First-principles data

4H-SiC, Be$_\text{C}$ defect, 4H polytype, charge +4, on the C site with 4 Si at 1.89 Å
functional: r²SCAN
remark: such values missed their lab check; the frozen core may make Si's shifts 10 to 20% too large
Si 2p core-electron binding energy shift ΔCEBE referenced to defect-free bulk (initial-state model, mean of 2 atoms at a distance of 2.0 Å from the defect centre): 2.24 eV
ΔE$_{B}$(Si 2p) w.r.t. perfect bulk (initial-state approx., 1 atom, 2.1 Å from defect center): 2.37 eV
Si 2p core-electron binding energy shift ΔCEBE referenced to defect-free bulk (initial-state model, mean of 3 atoms at a distance of 3.0 Å from the defect centre): 1.87 eV
ΔE$_{B}$(Si 2p) w.r.t. perfect bulk (initial-state approx., 1 atom, 3.1 Å from defect center): 2.07 eV